* CuIn3Sb2Te2 in P-4m2: GGA-PBEsol elastic modulus C44 26.65 GPa, polycrystalline Poisson's ratio ν (Hill average) 0.311, longitudinal acoustic velocity (polycrystalline average) 3.522 km s⁻¹, shear sound speed (polycrystalline) 1.845 km s⁻¹, Debye temperature from elastic constants 193.3 K